DFT results

| compound | symmetry | case | method | remark | result |
|---|---|---|---|---|---|
| magnesium zinc oxide (MgZn₇O₈) | R3m, #160 | Co_Zn center (site 4 of 7), 1 in 21 | DFT (PBEsol) | doubtful: the moment doesn't fit the electron count, so bands are partly filled on this k-mesh | net spin magnetic moment per cell 3.125 μB; largest local spin magnetic moment μ_spin 2.422 μB |
| TiWCo₄Ru₂Al₄ | Pmm2, #25 | - | BEEF-vdW | - | net spin moment 0.14 Bohr magnetons per atom |
| Mg-Y-Cu compound Mg₃YCu₈ | P1, #1 | V_Cu⁰ center (site 3 of 4), 36-atom cell | r2SCAN meta-GGA | - | N(E) within ~0.4 eV of EF 0.439 states/eV per atom |
| Sc2In2GaN5 | C2/m | (100) surface, 4.6 Å film | r2SCAN meta-GGA | - | mean nearest-neighbour distance 2.041 Å; film thickness t from the outermost nuclear positions 3.708 Å; shortest nearest-neighbor distance 1.866 Å |
| Ir-Pt-Ni-Al compound Ir₂PtNiAl₄ | P4mm, #99 | Co_Ir center (8-fold site), 1 in 8 | MACE-MPA-0 (machine-learned potential) | - | substitutional energy 0.72 eV |
| Y3MnAl3Ge2 | P-62m | (10-10) surface, 6.0 Å film | optB88-vdW | not the ground state; doubtful: it includes the strain energy of another functional's geometry | surface formation energy 1.45 J m⁻² |
| Sc-Co-Cu compound Sc₅Co₄Cu | P4/mmm, #123 | (101) surface plane, 12.0 Å film | HSE12s | - | vacuum work function 3.29 eV |
| Sn2SeTe | Pmc21 | - | DFT (PBEsol) | - | bulk modulus B0 32 GPa |
| Sr-Pt-Ga-Bi compound Sr₂Pt₄Ga₃Bi | C222, #21 | Sn_Ga center (4-fold site), 1 in 9 | OFR2 | - | N(E) within ~0.4 eV of EF 0.426 states/eV per atom |
| Zr-Co-Sn compound Zr₂Co₂Sn | P4/mbm, #127 | (100) surface plane, 7.1 Å film | r2SCAN meta-GGA | - | mean nearest-neighbour distance 2.578 Å; film thickness t from the outermost nuclear positions 5.590 Å; shortest nearest-neighbor distance 2.500 Å |
| Ta-Mo compound Ta₃Mo₅ | I4mm, #107 | (100) surface plane, 4.5 Å film | HSE06 hybrid DFT | - | vacuum work function 4.57 eV |
| Nb-W-Mo compound NbW₄Mo₂ | Fmm2, #42 | - | r2SCAN meta-GGA | - | N(E) within ~0.2 eV of EF 0.407 states/eV per atom |
| ZrNbSb | Pnma | - | rev-vdW-DF2 | - | N(E) within ~0.4 eV of EF 0.499 states/eV per atom |
| Fe-Ni compound Fe₂Ni₅ | R3̄m, #166 | - | r2SCAN meta-GGA | - | net spin moment 1.30 Bohr magnetons per atom |
| barium strontium calcium selenide (Ba₂SrCaSe₄) | P2/m, #10 | V_Se⁰ center (next to 3 Ba, 1 Ca and 2 Sr), 32-atom cell | DFT (PBEsol) | doubtful: the moment doesn't fit the electron count, so bands are partly filled on this k-mesh | net spin magnetic moment per cell 0.513 μB; largest local spin magnetic moment μ_spin 0.017 μB |
| KAgReBr₃Cl₃ | P1, #1 | - | r2SCAN meta-GGA | - | ρ 4.089 g/cm3; mean nearest-neighbour distance 2.539 Å; a 6.689 Å; b 6.823 Å; unit-cell parameter c 6.891 Å; mean nearest-neighbour distance of Cl 2.367 Å |